Simulation summary

Task: estimate the r2SCAN result for Se substituting for Cl in LiBaInCl6 (P312) (16.7% Se).
Answer: total spin magnetic moment of the cell 1 Bohr magnetons and maximum local spin moment 0.606 Bohr magnetons

Q: What does PBEsol give for a neutral fluorine-site vacancy (V_F) (site 1 of 3) in ZnLaF5 (C2/c, monoclinic) (28 atoms per supercell)?
A: The total spin magnetic moment of the cell is 1 Bohr magnetons and the maximum local spin moment is 0.055 Bohr magnetons.

Task: estimate the r2SCAN result for bismuth-site germanium (Ge_Bi) in BiCaS2Cl (C2/m, monoclinic) (1 out of 6).
Answer: total spin magnetic moment of the cell 0.999 Bohr magnetons and maximum local spin moment 0.269 Bohr magnetons

Q: What does r2SCAN give for tellurium-site bromine (Br_Te) (site 2 of 6) in Zn2CdBe3Te6 (P3m1, trigonal) (1 out of 24) (remark: doubtful: the moment doesn't fit the electron count, so bands are partly filled on this k-mesh)?
A: The total spin magnetic moment of the cell is 0.557 Bohr magnetons and the maximum local spin moment is 0.042 Bohr magnetons.